{"compound": "monoclinic hafnium dioxide", "space_group": "P2₁/c", "system": "Mg_Hf–Liᵢ, charge 0, spin 1/2, about C1 symmetry, nucleus: Hf with 7 O at 2.03 to 2.23 Å, 2.18 Å from the atom with the most spin", "method": "HSE", "remark": "this charge is never the stable one", "atomic spin population (Voronoi partitioning) [electrons]": -0.011, "atomic p spin population ρp (PAW sphere) [electrons]": -0.001, "d-orbital spin population in the atom's PAW sphere [electrons]": -0.012}